Simulation summary

With r2SCAN meta-GGA, we obtain for anatase TiO$_{2}$ (I41/amd) doped with W on 3.12% of the Ti sites (9.1×10²⁰ cm⁻³) (periodic charge-neutral doping, pristine r2SCAN lattice constants, SOC not included) (remark: not checked against measurements) a number of free electrons per dopant of 2.